Calculations on the neutral strontium vacancy (site 2 of 2) in Sr<sub>3</sub>GeSe<sub>4</sub> in Pmn2<sub>1</sub> (32-atom cell, μ<sub>i</sub> = μ<sub>i</sub>(pure element)) with AM05 (remark: doubtful: it includes the strain energy of another functional's geometry) yield a formation energy of 5.98 eV.

Calculations on a film with its surfaces parallel to the (100) planes of Ti<sub>2</sub>ZnAl<sub>3</sub> (thickness ≈ 8 Å, indices referred to the ordered cell) with vdW-DF-cx yield a theoretical energy band gap of 0.00 eV.

With r2SCAN, we obtain for the (10-10) surface of SrAu2AgZn2 in P-3m1 (11.6 Å film) a surface formation energy of 1.03 J m-2.

With r2SCAN-L, we obtain for RuRh<sub>2</sub>Pt<sub>6</sub> in C2/m a DOS near E<sub>F</sub> (about ±0.2 eV) of 1.695 states/eV per atom.

With r2SCAN+SOC, we obtain for the (10-10) surface plane of La<sub>3</sub>Au<sub>2</sub>Ag<sub>3</sub> in P-62m (d<sub>slab</sub> = 12.9 Å) an electron work function of 2.95 eV.

Calculations on the (100) surface plane of TiTa<sub>2</sub>W<sub>2</sub>Mo<sub>4</sub> in C2/m (d<sub>slab</sub> = 12.8 Å) with PET-OMAD-S (machine-learned potential) yield a surface formation energy of 3.26 J m-2.

With PBEsol, we obtain for the (001) surface plane of Hf<sub>4</sub>TiN<sub>4</sub> in I4/m (d<sub>slab</sub> = 6.8 Å) a DOS near E<sub>F</sub> (about ±0.2 eV) of 0.422 states/eV per atom.

With HSE06, we obtain for the (101) surface plane of RbCo<sub>2</sub>Se<sub>2</sub> in I4/mmm (d<sub>slab</sub> = 3.7 Å) a theoretical energy band gap of 0.00 eV.